{"formula": "monoclinic In3Ga3PAs5", "sg": "No. 6", "case": "Ge_In center (next to 2 As and 2 P), substitution level 1/6", "xc": "r2SCAN+SOC", "remark": "doubtful: it includes the strain energy of another functional's geometry", "substitution energy [eV]": 1.51}
{"formula": "tetragonal Ti4MoCo3", "sg": "No. 123", "case": "Hf_Ti center (next to 4 Co, 4 Mo and 6 Ti), substitution level 1/16", "xc": "DFT-PBEsol", "substitution energy [eV]": 0.38}
{"formula": "rhombohedral LiCa3SbO6", "sg": "No. 167", "case": "Na_Ca center, substitution level 1/12", "xc": "DFT (r2SCAN)", "substitution energy [eV]": 5.07}
{"formula": "cubic Fr2NaFeCl6", "sg": "No. 225", "case": "Ti_Fe center, substitution level 1/4", "xc": "r2SCAN+rVV10", "remark": "doubtful: it includes the strain energy of another functional's geometry", "substitution energy [eV]": -3.49}
{"formula": "tetragonal ZrIr5P", "sg": "No. 123", "case": "Hf_Zr center, substitution level 1/4", "xc": "PBEsol+SOC", "substitution energy [eV]": -0.17}
{"formula": "monoclinic CdHg6Te7", "sg": "No. 8", "case": "As_Te center (site 6 of 7), substitution level 1/21", "xc": "hybrid DFT (HSE06)", "substitution energy [eV]": 1.26}
{"formula": "In3Au3PdSn2", "sg": "P3m1", "case": "Sb substituting for Sn (10-fold site), 1 in 8", "xc": "hybrid DFT (HSE06)", "substitution energy [eV]": 0.31}
{"formula": "NiAs-type AuSn", "case": "Li_Au center, substitution level 1/16", "xc": "hybrid DFT (HSE06)", "remark": "doubtful: it includes the strain energy of another functional's geometry", "substitution energy [eV]": -0.41}
{"formula": "Ti2TaZn6", "sg": "P6/mmm", "case": "Au substituting for Zn, 1 in 18", "xc": "hybrid DFT (HSE06)", "substitution energy [eV]": -0.29}
{"formula": "monoclinic NbCo5", "sg": "No. 15", "case": "Ni_Co center (next to 10 Co and 2 Nb), substitution level 1/30", "xc": "DFT-PBEsol", "substitution energy [eV]": -0.08}
{"formula": "orthorhombic BiSeI", "sg": "No. 62", "case": "Br_I center, substitution level 1/8", "xc": "TPSS", "remark": "doubtful: it includes the strain energy of another functional's geometry", "substitution energy [eV]": -0.34}
{"formula": "MoN", "sg": "P63/mmc", "case": "La substituting for Mo (site 1 of 2), 1 in 16", "xc": "TM", "remark": "doubtful: it includes the strain energy of another functional's geometry", "substitution energy [eV]": 0.87}
{"formula": "tetragonal NbRh2Pd", "sg": "No. 123", "case": "Zn_Pd center, substitution level 1/8", "xc": "optPBE-vdW", "substitution energy [eV]": -0.15}
{"formula": "trigonal W2AgCuAl8", "sg": "No. 149", "case": "Ta_W center (next to 9 Al and 3 Cu), substitution level 1/6", "xc": "hybrid DFT (HSE06)", "substitution energy [eV]": -0.28}
{"formula": "monoclinic CdAt3", "sg": "No. 5", "case": "I_At center (site 1 of 4), substitution level 1/24", "xc": "hybrid DFT (HSE06)", "remark": "doubtful: it includes the strain energy of another functional's geometry", "substitution energy [eV]": 0.22}
{"formula": "Pt2NiZn", "sg": "P4/mmm", "case": "Co substituting for Ni, 1 in 8", "xc": "DFT (r2SCAN)", "remark": "doubtful: the cells may be in different spin or electronic states, so their differences needn't come from the stated change", "substitution energy [eV]": -0.75}